transition-state theory on HSE06-D3(BJ)//r²SCAN+rVV10 run on amorphous HfO₂ with 6.7 OH per 100 Å² of surface, reaction O-[C3H9Si]* + GaMe3 → O-GaMe2* + [C3H9Si]Me (GaMe3 = trimethylgallium) at a full inhibitor layer of (dimethylamino)trimethylsilane (bound by SiMe3(NMe2) + H* → SiC3H9* + C2H7N; 2.5 per nm²), 1.19 nm² cell, gas at 10 Pa (remark: not checked against measurements; one patch of a glass that a learned potential made; with estimated vibrations) finished: common logarithm of the forward reaction rate coefficient (per second, from the adsorbed state) at 250 °C = -12.3
transition-state theory on rev-vdW-DF2//r²SCAN+rVV10 run on bare (110) face of tungsten, reaction WF6 → WF5* + F* at a full inhibitor layer of acetylacetone (enol) (bound by Hacac → C5H7O2* + ½ H2; 2.7 per nm²), 1.48 nm² cell, gas at 10 Pa (remark: not checked against measurements; the adsorbed precursor is ionized, so this holds only at about one per cell; the inhibitors move aside, over an unknown barrier; the top may be a constrained point on the way into the layer; with estimated vibrations) finished: common logarithm of the forward reaction rate coefficient (per second, from the adsorbed state) at 400 °C = -1.5
transition-state theory on ωB97M-V//r²SCAN+rVV10 run on β-Si3N4(0001) with 6.0 Cl and 6.0 NH per nm², reaction N-H* + HfCl4 → N-HfCl3* + HCl, 1.50 nm² cell, gas at 10 Pa (remark: r2SCAN+rVV10 missed its lab check on sticking probabilities; a lower path may exist; with estimated vibrations) finished: common logarithm of the forward reaction rate coefficient (per second, from the adsorbed state) at 250 °C = -22.1
transition-state theory on optB88-vdW//r²SCAN+rVV10 run on amorphous Al₂O₃ with 7.2 OH per 100 Å² of surface, reaction O-[C4H12NSi]* + MoO2(acac)2 → O-MoO(acac)2(O[C4H12NSi])* (MoO2(acac)2 = bis(acetylacetonato)dioxomolybdenum) at a full inhibitor layer of bis(dimethylamino)dimethylsilane (bound by SiMe2(NMe2)2 + H* → SiC4H12N* + C2H7N; 1.8 per nm²), 1.11 nm² cell, gas at 10 Pa (remark: not checked against measurements; crowded by its periodic images; one patch of a glass that a learned potential made; the slab has a lower form; with estimated vibrations) finished: common logarithm of the forward reaction rate coefficient (per second, from the adsorbed state) at 250 °C = -14.1
transition-state theory on rev-vdW-DF2//r²SCAN+rVV10 run on α-cristobalite SiO2(101) with 4.9 single silanols per nm², reaction Ru(tmm)(CO)3 → Ru(tmm)(CO)2* + CO (Ru(tmm)(CO)3 = tricarbonyl(trimethylenemethane)ruthenium) at a full inhibitor layer of (dimethylamino)trimethylsilane (bound by SiMe3(NMe2) + H* → SiC3H9* + C2H7N; 2.5 per nm²), less one molecule per cell,, 1.63 nm² cell, gas at 10 Pa (remark: not checked against measurements; with estimated vibrations) finished: common logarithm of the forward reaction rate coefficient (per second, from the adsorbed state) at 250 °C = -4.3
transition-state theory on rev-vdW-DF2//r²SCAN+rVV10 run on bare (0001) face of ruthenium, reaction [C5HF6O2]* + Ru(tmm)(CO)3 → [C5HF6O2]Ru(tmm)(CO)2* + CO (Ru(tmm)(CO)3 = tricarbonyl(trimethylenemethane)ruthenium) at a full inhibitor layer of hexafluoroacetylacetone (enol) (bound by Hhfac → C5HO2F6* + ½ H2; 2.5 per nm²), 1.57 nm² cell, gas at 10 Pa (remark: not checked against measurements; from a constrained structure, not a true saddle; with estimated vibrations) finished: common logarithm of the forward reaction rate coefficient (per second, from the adsorbed state) at 250 °C = -14.8
transition-state theory on optB88-vdW//r²SCAN+rVV10 run on bare (111) face of copper, reaction [C4H10Si]H* + Ru(EtCp)2 → [C4H10Si]Ru(EtCp)* + EtCpH (Ru(EtCp)2 = bis(ethylcyclopentadienyl)ruthenium) at a full inhibitor layer of butylsilane (bound by SiH3(nBu) → SiC4H11* + ½ H2; 6.1 per nm²), 1.48 nm² cell, gas at 10 Pa (remark: not checked against measurements; from a constrained structure, not a true saddle; with estimated vibrations) finished: common logarithm of the forward reaction rate coefficient (per second, from the adsorbed state) at 250 °C = -84.1
transition-state theory on optB88-vdW//r²SCAN+rVV10 run on bare TiN(100) slab, reaction InMe3 → C3H8In* + H* (by C-H scission, on the surface's metal atoms; InMe3 = trimethylindium) at a full inhibitor layer of butanethiol (bound by BuSH → C4H9S* + ½ H2; 5.6 per nm²), less one molecule per cell,, 1.78 nm² cell, gas at 10 Pa (remark: not checked against measurements; from a constrained structure, not a true saddle; its electronic state is in doubt; the reference layer relaxed to a lower form; with estimated vibrations) finished: common logarithm of the forward reaction rate coefficient (per second, from the adsorbed state) at 250 °C = -13.8
transition-state theory on rev-vdW-DF2//r²SCAN+rVV10 run on bare (110) face of molybdenum, reaction CoCp(CO)2 → Co(C5H5)(CO)* + CO* (CoCp(CO)2 = dicarbonyl(cyclopentadienyl)cobalt), 1.12 nm² cell, gas at 10 Pa (remark: this method missed its lab check on sticking probabilities; a structure isn't fully relaxed; the adsorbed molecule has a nearly broken bond) finished: common logarithm of the forward reaction rate coefficient (per second, from the adsorbed state) at 250 °C = 7.5
transition-state theory on HSE06-D3(BJ)//r²SCAN+rVV10 run on wurtzite CoO(0001) with 5.7 bridging OH per nm² (a model of cobalt's native oxide), carrying the product of MoO2Cl2 → MoO2Cl* + Cl*, reaction MoO2Cl* + H2 → MoHOCl(OH)*, 1.40 nm² cell, gas at 10 Pa (remark: not checked against measurements; other bonds change too; with estimated vibrations) finished: common logarithm of the forward reaction rate coefficient (per second, from the adsorbed state) at 250 °C = -6.6